Calculated properties

| compound | symmetry | method | result |
|---|---|---|---|
| Sr2MgZrS5 | Cmc21 | r2SCAN shifted to the HSE06 gap | a-axis refractive index at 589 nm 2.63; refractive index for 589 nm light polarised parallel to the b-axis 2.63; refractive index nc at 589 nm 2.46 |
| MgIn₃Ga₃ | R3̄ | DFT (r2SCAN) | product of resistivity and electron mean free path along the least favourable axis 12.6 ×10⁻¹⁶ Ω m² |
| Sr₅Zn₂In | I4/mcm | DFT (r2SCAN) | principal EFG component Vzz at the In site 3.13 ×10²¹ V/m²; EFG asymmetry parameter η at the In site 0.00; In quadrupolar coupling magnitude 58.4 MHz; highest In NQR frequency 9.73 MHz |
| SrBiBS4 | P21/m | DFT (r2SCAN) | Bi quadrupolar coupling magnitude 261 MHz; highest Bi NQR frequency 43.5 MHz; principal EFG component Vzz at the B site 0.44 ×10²¹ V/m²; EFG asymmetry parameter η at the B site 0.90; B quadrupolar coupling magnitude 0.433 MHz; highest B NQR frequency 0.244 MHz |